Calculated properties

monoclinic FeSiO3(OH) in Pm, #6; r2SCAN; bulk modulus 200 GPa
cubic NiGe2 in Fm-3m, #225; r2SCAN; bulk modulus 122 GPa
Li2HfF6 in P-31m; r²SCAN+rVV10; bulk modulus 71 GPa
trigonal LiCaAg2P2 in P-3m1, #164; r2SCAN; bulk modulus 68 GPa